| Compound | Symmetry | System | Method | Remark | Result |
|---|---|---|---|---|---|
| WVO4 (tungsten vanadium oxide) | P-421m, no. 113 | (100)-oriented surface, d_slab = 9.4 Å | HISS | doubtful | electron affinity (EA) 4.74 eV |
| Nb2WMo2S10 (niobium tungsten molybdenum sulfide) | - | sheet | GFN1-xTB (tight binding) | - | calculated max. energy gap near EF 1.102 eV; calculated energy of the lowest unoccupied state relative to the highest occupied state 0.000 eV |
| MoRu2Al intermetallic | P4/mmm, no. 123 | (110)-oriented surface, d_slab = 4.2 Å | r2SCAN+SOC | - | work function φ 4.80 eV |
| D019 Ti3Sn | - | lithium-on-tin substitution, 1 out of 6 | r2SCAN | - | DOS within ~0.4 eV of EF 1.053 states/eV per atom |